Crystal	Symmetry	Theory	Theoretical band gap [eV]
C15 Pd2Ca	-	r2SCAN meta-GGA	0.00
ThMgNa2S4	No. 10	HSE06 hybrid DFT	3.14
K2VAs2	Ibam	HSE06 hybrid DFT	0.87
Al10Sr7	No. 166	r2SCAN meta-GGA	0.00